DFT results

At the a collision-limit estimate on CCSD(T)//PBE0-D3(BJ) level, the gas-phase reaction TiCp2(OH)2 → TiCp2(OH) + OH (remark: not checked against measurements) shows a log10 of an upper bound on the high-pressure rate constant in s⁻¹ (200 °C) of -18.3, a log10 of an upper bound on the high-pressure rate constant in s⁻¹ (300 °C) of -11.8 and a log10 of an upper bound on the high-pressure rate constant in s⁻¹ (400 °C) of -7.3.

According to a collision-limit estimate on CCSD(T)//PBE0-D3(BJ), the gas-phase reaction SeH(SH) → SeH + SH (remark: not checked against measurements) has a log10 of an upper bound on the high-pressure rate constant in s⁻¹ (200 °C) of -8.8, a log10 of an upper bound on the high-pressure rate constant in s⁻¹ (300 °C) of -4.4 and a log10 of an upper bound on the high-pressure rate constant in s⁻¹ (400 °C) of -1.3.